{"formula": "In2GaP3", "sg": "R3", "case": "neutral P-on-Ga antisite (site 2 of 2), 24-atom cell, from the pure elements", "xc": "PBEsol+D3(BJ)", "remark": "doubtful: it includes the strain energy of another functional's geometry", "energy of formation [eV]": 2.49}
{"formula": "Pt4Cu2Al9", "sg": "P-1", "case": "Ag replacing Cu, 1 in 4", "xc": "TM", "remark": "doubtful: it includes the strain energy of another functional's geometry", "substitutional energy [eV]": 0.63}
{"formula": "Sr2CdSb2", "sg": "Cmc21", "xc": "HSE12", "calculated bandgap energy [eV]": 1.42}
{"formula": "Fe7Co5PdNi", "sg": "P4mm", "case": "Ru substituting for Co (site 3 of 5), 10% Ru", "xc": "PBEsol", "lattice parameter along the a axis [Å]": 2.787, "c-axis lattice parameter [Å]": 20.71, "avg. dopant–NN distance (8 neighbors) [Å]": 2.476, "relative variation of the volume per atom [%]": 1.551}
{"formula": "TiNi2Si3", "sg": "I4/mmm", "case": "(101) facet, 3.7 Å film", "xc": "PBEsol", "vacuum work function [eV]": 4.58}
{"formula": "B20 osmium monosilicide", "xc": "PBEsol", "remark": "doubtful: two programs disagree under PBEsol", "589 nm extinction coefficient": 1.923, "index of refraction n for 193 nm light": 3.360}
{"formula": "PdAu2Zn2", "sg": "R-3m", "case": "(10-11) facet, 10.8 Å film", "xc": "HSE06", "remark": "doubtful: it includes the strain energy of another functional's geometry", "surface energy γ [J/m²]": 1.18}
{"formula": "Al4Hf2NbC6", "sg": "R-3m", "case": "Hg replacing Al (4-fold site), 1 in 16", "xc": "r2SCAN", "lattice parameter along the a axis [Å]": 3.298, "c-axis lattice parameter [Å]": 49.01, "avg. dopant–NN distance (4 neighbors) [Å]": 2.264, "relative variation of the volume per atom [%]": 1.432}
{"formula": "CrPd3Au", "sg": "C2/c", "case": "(001) facet, 6.8 Å film", "xc": "PBEsol", "remark": "not the ground state", "vacuum work function [eV]": 5.12}
{"formula": "RbSe3", "sg": "P-1", "xc": "HSE06", "crystal density [g/cc]": 3.806, "mean NN distance [Å]": 2.636, "lattice parameter along the a axis [Å]": 4.864, "unit-cell parameter b [Å]": 10.25, "c-axis lattice parameter [Å]": 11.43, "avg. distance from Rb to its 11 NNs [Å]": 3.830}
{"formula": "AgHgSCl", "sg": "Pmma", "xc": "HSE06", "calculated bandgap energy [eV]": 2.59}
{"formula": "YInAl6N8", "sg": "Pm", "case": "neutral Al vacancy (site 2 of 6), 32-atom cell", "xc": "TASK", "total magnetic moment per cell [μ_B]": 3, "maximum local spin moment [μ_B]": 0.562}
{"formula": "CsLiTeCl6", "sg": "P312", "case": "neutral Cl vacancy, 27-atom cell", "xc": "LAK", "total magnetic moment per cell [μ_B]": 1, "maximum local spin moment [μ_B]": 0.407}
{"formula": "In2SnTe", "sg": "I-42d", "case": "neutral In on the Sn site, 32-atom cell", "xc": "HSE06", "remark": "doubtful", "total magnetic moment per cell [μ_B]": 1}
{"formula": "TiSnSe2Te2", "sg": "P2/m", "case": "2D sheet, 2 layers", "xc": "rVV10", "density of states within about 0.2 eV of the Fermi energy [states/eV per atom]": 0.556}
{"formula": "Sc2Rh5CuB2", "sg": "P4/mbm", "case": "neutral Cu on the Rh site (4-fold site), 40-atom cell, from the pure elements", "xc": "SCAN+rVV10", "remark": "doubtful: it includes the strain energy of another functional's geometry", "energy of formation [eV]": 1.25}
{"formula": "hafnium triselenide", "sg": "P21/m", "case": "B replacing Se (site 3 of 3), 1 in 24", "xc": "rev-vdW-DF2", "remark": "doubtful: it includes the strain energy of another functional's geometry", "substitutional energy [eV]": 3.79}
{"formula": "ZrTi2TaN4", "sg": "P2/m", "xc": "r2SCAN-L", "density of states within about 0.4 eV of the Fermi energy [states/eV per atom]": 0.431}
{"formula": "CrPt9Cu2", "sg": "P4/mmm", "case": "neutral Pt vacancy (site 3 of 4), 48-atom cell", "xc": "r2SCAN", "density of states within about 0.4 eV of the Fermi energy [states/eV per atom]": 0.932, "spin polarization near EF [%]": 17.41, "total magnetic moment per cell [μ_B]": 13.76, "maximum local spin moment [μ_B]": 3.158}
{"formula": "FeCoPdNi", "sg": "P4mm", "case": "neutral Pd vacancy, 32-atom cell, from the pure elements", "xc": "vdW-DF2", "remark": "doubtful: it includes the strain energy of another functional's geometry", "energy of formation [eV]": -0.53}
{"formula": "NbRhCu4", "sg": "F-43m", "case": "Ir replacing Rh, 1 in 4", "xc": "PBEsol", "substitutional energy [eV]": -0.04}
{"formula": "kesterite Cu2ZnGeS4", "sg": "I-4", "case": "In substituting for Cu (site 1 of 2), 1 in 8", "xc": "r2SCAN", "substitutional energy [eV]": 2.02}
{"formula": "Ga4AlN3P2", "sg": "C2", "case": "(100) facet, 15.4 Å film", "xc": "HSE06", "EA [eV]": 4.59}
{"formula": "Ga8As7Sb", "sg": "Pm", "case": "neutral Ga vacancy (site 2 of 8), 32-atom cell", "xc": "r2SCAN", "average outward displacement of the defect's nearest neighbors [Å]": -0.267, "displacement d_max of the most displaced host atom [Å]": 0.535}
{"formula": "HfTi4C5", "sg": "R-3m", "case": "neutral C vacancy (site 3 of 3), 40-atom cell", "xc": "HSE06", "density of states within about 0.4 eV of the Fermi energy [states/eV per atom]": 0.143}
{"formula": "Y7CoI12", "sg": "R-3", "xc": "PBEsol", "formation energy [eV per atom]": -1.43}
{"formula": "Ta2AlC MAX phase", "sg": "P63/mmc", "case": "(10-10) facet, 8.0 Å film", "xc": "HSEsol+SOC", "remark": "doubtful: it includes the strain energy of another functional's geometry", "surface energy γ [J/m²]": 3.39}
{"formula": "Ce5Si3", "sg": "I4/mcm", "case": "neutral Si vacancy (9-fold site), 32-atom cell, Ce-rich", "xc": "PBEsol", "energy of formation [eV]": 1.16}
{"formula": "RbKFe2Se4", "sg": "C2", "case": "Pb replacing Fe (site 2 of 2), 1 in 8", "xc": "TPSSh", "calculated width of the largest electronic gap close to EF [eV]": 1.153, "calculated HOMO-LUMO energy gap ΔEHL [eV]": 1.153, "total magnetic moment per cell [μ_B]": 4, "maximum local spin moment [μ_B]": 3.500}
{"formula": "SrY3Zn4", "sg": "P4/mmm", "xc": "r2SCAN", "lattice parameter along the a axis [Å]": 5.160, "c-axis lattice parameter [Å]": 7.202}
{"formula": "NbRh", "sg": "P21/m", "case": "(010) facet, 6.8 Å film", "xc": "r2SCAN", "density of states within about 0.2 eV of the Fermi energy [states/eV per atom]": 1.205}
{"formula": "Au2Ga5", "case": "(001)-oriented slab, about 10 Å thick (on the ordered crystal's own axes)", "xc": "HISS", "density of states within about 0.2 eV of the Fermi energy [states/eV per atom]": 0.255}